compound, case, method, remark, result
pristine W(110), "reaction Mo(CO)6 → Mo(CO)6* (between the inhibitors) at a full inhibitor layer of butyl(dimethylamino)dimethylsilane (bound by SiMe2(nBu)(NMe2) → SiC8H20N* + ½ H2; 2.0 per nm²), 1.48 nm² cell, gas at 10 Pa", transition-state theory on r²SCAN+rVV10, "not checked against measurements; from a constrained structure, not a true saddle; the inhibitors move aside, over an unknown barrier; the top may be a constrained point on the way into the layer; with estimated vibrations", "log₁₀ of the net reaction rate per surface site (s⁻¹) at 150 °C, side reactions ignored -14.7; log₁₀ of the net reaction rate per surface site (s⁻¹) at 250 °C, side reactions ignored -12.3; log₁₀ of the net reaction rate per surface site (s⁻¹) at 350 °C, side reactions ignored -10.7"
pristine Ru(0001), "reaction Hf(NEtMe)4 → C12H31HfN4* + H* (by C-H scission; Hf(NEtMe)4 = tetrakis(ethylmethylamido)hafnium) at a full inhibitor layer of (dimethylamino)trimethylsilane (bound by SiMe3(NMe2) → SiC5H14N* + ½ H2; 1.9 per nm²), 1.57 nm² cell, gas at 10 Pa", transition-state theory on rev-vdW-DF2//r²SCAN+rVV10, "not checked against measurements; an unconfirmed saddle; assumes that the H is carried off; the inhibitors move aside, over an unknown barrier; with estimated vibrations", "log₁₀ of the net reaction rate per surface site (s⁻¹) at 150 °C, side reactions ignored -8.3; log₁₀ of the net reaction rate per surface site (s⁻¹) at 250 °C, side reactions ignored -8.0; log₁₀ of the net reaction rate per surface site (s⁻¹) at 350 °C, side reactions ignored -7.8"
amorphous TiO2 with 4.1 OH per nm², "reaction O-H* + MoCl5 → O-MoCl4* + HCl at a full inhibitor layer of (dimethylamino)trimethylsilane (bound by SiMe3(NMe2) + H* → SiC3H9* + C2H7N; 3.4 per nm²), less one molecule per cell,, 1.46 nm² cell, gas at 10 Pa", transition-state theory on rev-vdW-DF2//r²SCAN+rVV10, not checked against measurements; one patch of a glass that a learned potential made; with estimated vibrations, "log₁₀ of the net reaction rate per surface site (s⁻¹) at 250 °C, side reactions ignored -2.3; log₁₀ of the net reaction rate per surface site (s⁻¹) at 400 °C, side reactions ignored -2.1; log₁₀ of the net reaction rate per surface site (s⁻¹) at 550 °C, side reactions ignored -2.0"
amorphous Si3N4 with 4.3 NH2 and 4.3 NH per nm², "reaction N-H* + Ru(EtCp)(NC4H4) → N-Ru(EtCp)* + pyrrole (Ru(EtCp)(NC4H4) = (ethylcyclopentadienyl)(pyrrolyl)ruthenium) at a full inhibitor layer of acetylacetone (enol) (bound by Hacac + NH2* → C5H7O2* + NH3; 3.4 per nm²), 1.16 nm² cell, gas at 10 Pa", transition-state theory on ωB97M-V//r²SCAN+rVV10, "not checked against measurements; from a constrained structure, not a true saddle; its edge-sharing tetrahedra may be unusually reactive; one patch of a glass that a learned potential made; the final products' energy is unknown; the slab has a lower form; with estimated vibrations", "log₁₀ of the net reaction rate per surface site (s⁻¹) at 150 °C, side reactions ignored -64.6; log₁₀ of the net reaction rate per surface site (s⁻¹) at 250 °C, side reactions ignored -52.6; log₁₀ of the net reaction rate per surface site (s⁻¹) at 350 °C, side reactions ignored -44.4"
clean (100)-oriented TiN surface, "reaction [C2H6N]* + Ru(PhEt)(Et-chd) → [C2H6N]Ru(PhEt)* + Et-chd (Ru(PhEt)(Et-chd) = (1-ethyl-1,4-cyclohexadiene)(ethylbenzene)ruthenium) at a full inhibitor layer of bis(dimethylamino)dimethylsilane (bound by SiMe2(NMe2)2 → SiC4H12N* + C2H6N*; 1.1 per nm²), 1.78 nm² cell, gas at 10 Pa", transition-state theory on r²SCAN+rVV10, "not checked against measurements; a spectator ligand has slipped on or left its metal; from a constrained structure, not a true saddle; its electronic state is in doubt; with estimated vibrations", "log₁₀ of the net reaction rate per surface site (s⁻¹) at 150 °C, side reactions ignored -28.3; log₁₀ of the net reaction rate per surface site (s⁻¹) at 250 °C, side reactions ignored -23.2; log₁₀ of the net reaction rate per surface site (s⁻¹) at 350 °C, side reactions ignored -19.6"
bare C54-TiSi₂(001) slab, "reaction Hf(NMe2)4 → C8H23HfN4* + H* (by C-H scission; Hf(NMe2)4 = tetrakis(dimethylamido)hafnium) at a full inhibitor layer of pyridine (bound by pyridine → C5H4N* + H*; 3.8 per nm²), 1.57 nm² cell, gas at 10 Pa", transition-state theory on r²SCAN+rVV10, not checked against measurements; assumes that the H is carried off; the slab has a lower form; with estimated vibrations, "log₁₀ of the net reaction rate per surface site (s⁻¹) at 150 °C, side reactions ignored -28.9; log₁₀ of the net reaction rate per surface site (s⁻¹) at 250 °C, side reactions ignored -24.8; log₁₀ of the net reaction rate per surface site (s⁻¹) at 350 °C, side reactions ignored -21.9"
a-SiO₂ (4.1 OH/nm²), "reaction O-H* + RuO4 → O-RuO3(OH)* at a full inhibitor layer of butyl(dimethylamino)dimethylsilane (bound by SiMe2(nBu)(NMe2) + H* → SiC6H15* + C2H7N; 2.1 per nm²), less one molecule per cell,, 1.45 nm² cell, gas at 10 Pa", transition-state theory on rev-vdW-DF2//r²SCAN+rVV10, "not checked against measurements; one patch of a glass that a learned potential made; the product can fall back, so it assumes a further step that takes 1 s; the slab has a lower form; with estimated vibrations", "log₁₀ of the net reaction rate per surface site (s⁻¹) at 150 °C, side reactions ignored -23.8; log₁₀ of the net reaction rate per surface site (s⁻¹) at 250 °C, side reactions ignored -21.6; log₁₀ of the net reaction rate per surface site (s⁻¹) at 350 °C, side reactions ignored -20.1"
a-InGaZnO₄ (6.9 OH/nm²), "reaction [C4H9S]* + Ru(tmm)(CO)3 → [C4H9S]Ru(tmm)(CO)2* + CO (Ru(tmm)(CO)3 = tricarbonyl(trimethylenemethane)ruthenium) at a full inhibitor layer of butanethiol (bound by BuSH + OH* → C4H9S* + H2O; 5.2 per nm²), less one molecule per cell,, 1.16 nm² cell, gas at 10 Pa", transition-state theory on rev-vdW-DF2//r²SCAN+rVV10, not checked against measurements; an unconfirmed saddle; one patch of a glass that a learned potential made; the separated products may be too high; the slab has a lower form; with estimated vibrations, "log₁₀ of the net reaction rate per surface site (s⁻¹) at 150 °C, side reactions ignored -24.3; log₁₀ of the net reaction rate per surface site (s⁻¹) at 250 °C, side reactions ignored -19.8; log₁₀ of the net reaction rate per surface site (s⁻¹) at 350 °C, side reactions ignored -16.7"
pristine Cu(111), "reaction RuO4 → RuO4* (between the inhibitors) at a full inhibitor layer of butylphosphonic acid (bound by BuPO3H2 → PC4H10O3* + ½ H2; 5.4 per nm²), less one molecule per cell,, 1.48 nm² cell, gas at 10 Pa", transition-state theory on optB88-vdW//r²SCAN+rVV10, "not checked against measurements; from a constrained structure, not a true saddle; the adsorbed precursor is ionized, so this holds only at about one per cell; the inhibitors move aside, over an unknown barrier; the reference layer relaxed to a lower form; the top may be a constrained point on the way into the layer; with estimated vibrations", "log₁₀ of the net reaction rate per surface site (s⁻¹) at 150 °C, side reactions ignored -0.5; log₁₀ of the net reaction rate per surface site (s⁻¹) at 250 °C, side reactions ignored -1.6; log₁₀ of the net reaction rate per surface site (s⁻¹) at 350 °C, side reactions ignored -3.3"
amorphous Al2O3 with 7.2 OH per nm², "reaction [C6H6N]* + MoOF4 → F* + [C6H6N]MoOF3 at a full inhibitor layer of aniline (bound by aniline + OH* → C6H6N* + H2O; 4.5 per nm²), less one molecule per cell,, 1.11 nm² cell, gas at 10 Pa", transition-state theory on r²SCAN+rVV10, "not checked against measurements; from a constrained structure, not a true saddle; in the adsorbed product the ligand only bridges to the surface; its electronic state is in doubt; one patch of a glass that a learned potential made; the slab has a lower form; with estimated vibrations", "log₁₀ of the net reaction rate per surface site (s⁻¹) at 250 °C, side reactions ignored 0.7; log₁₀ of the net reaction rate per surface site (s⁻¹) at 400 °C, side reactions ignored 0.3; log₁₀ of the net reaction rate per surface site (s⁻¹) at 550 °C, side reactions ignored 0.1"
disordered RuO₂ on Ru(0001) with an OH density of 3.8 nm⁻² (ruthenium native-oxide model), "reaction OH* + Hacac → acac* + H2O (Hacac = acetylacetone (enol)), 1.57 nm² cell, gas at 10 Pa", transition-state theory on r²SCAN+rVV10, this method missed its lab check on sticking probabilities; an unconfirmed saddle; one patch of a glass that a learned potential made; with estimated vibrations, "log₁₀ of the net reaction rate per surface site (s⁻¹) at 150 °C, side reactions ignored 3.7; log₁₀ of the net reaction rate per surface site (s⁻¹) at 250 °C, side reactions ignored 3.6; log₁₀ of the net reaction rate per surface site (s⁻¹) at 350 °C, side reactions ignored 2.8; log₁₀ of the net reaction rate per surface site (s⁻¹) at 450 °C, side reactions ignored 2.2"
"amorphous Si₂N₂O surface terminated with 1.7 NH₂, 3.4 OH and 3.4 NH groups per nm²", "reaction O-[C3H9Si]* + HfCl4 → O-HfCl3* + [C3H9Si]Cl at a full inhibitor layer of (dimethylamino)trimethylsilane (bound by SiMe3(NMe2) + H* → SiC3H9* + C2H7N; 2.5 per nm²), 1.18 nm² cell, gas at 10 Pa", transition-state theory on ωB97M-V//r²SCAN+rVV10, not checked against measurements; its edge-sharing tetrahedra may be unusually reactive; one patch of a glass that a learned potential made; the slab has a lower form; with estimated vibrations, "log₁₀ of the net reaction rate per surface site (s⁻¹) at 150 °C, side reactions ignored -15.7; log₁₀ of the net reaction rate per surface site (s⁻¹) at 250 °C, side reactions ignored -13.0; log₁₀ of the net reaction rate per surface site (s⁻¹) at 350 °C, side reactions ignored -11.1"